Calculated properties

- GeScGa3Te7 (P3m1): r2SCAN+rVV10 E_f -0.43 eV per atom
- hexagonal Cr2PAs (#187): DFT-LDA (remark: doubtful: it includes the strain energy of another functional's geometry) E_f -0.25 eV per atom
- rhombohedral Sc4AlN5 (#166), +1.2% [11-20]/[1-100] shear strain: SevenNet-0+D3(BJ) (machine-learned potential) strain-induced change in total energy 0.514 meV/atom, shear stress 1.301 GPa
- rhombohedral Sr2Hg4CdIn (#166), +1.6% strain along [1-100], no Poisson relaxation: DFT (PBEsol) average nearest-neighbor distance 3.184 angstrom, shortest In nearest-neighbour distance 3.220 angstrom, first-shell In bond distance (max.) 3.733 angstrom
- Eu2NiIn8 (P4/mmm): PBE+U atomic volume 25.2 Å³ per atom
- orthorhombic Ag6AlBi (#25): DFT (PBE) unit cell dimension a 4.709 angstrom, b 6.519 angstrom, unit-cell edge length c 5.024 angstrom, theoretical density 9.510 g/cm3, average nearest-neighbor distance 2.886 angstrom
- orthorhombic CdMnZnS3 (#44), (001) biaxial strain, ε = +0.75%: DFT (PBEsol) (remark: doubtful) directionally averaged hole effective mass (harmonic mean) 2.355 mₑ
- cubic PZO (#221), in the PbTiO3 lattice: r2SCAN meta-GGA electron band mass 0.26 mₑ